Simulation summary

ScRh3Ge2 (P6mm, no. 183) by DFT-r2SCAN → net magnetic moment 0.00 μB per atom
Al(NH3)(NH2)F2 (Pc, no. 7) by r²SCAN+rVV10 → net magnetic moment 0.00 μB per atom
CdAl2GeAs4 (P-42m) by DFT-r2SCAN → net magnetic moment 0.00 μB per atom
ZnBeS2 (R3m, no. 160), (01-18) facet by DFT-r2SCAN → surface energy 0.55 J/m²